Simulation summary

HSE06 gives Bi3B5O12 (Pnma) (remark: or more) a maximum eigenvalue of the electron effective mass tensor at the HSE06 level of 50 mₑ.
HSE06 predicts that layered hexagonal MgMoN2 (remark: or more) has a maximum eigenvalue of the electron effective mass tensor at the HSE06 level of 50 mₑ.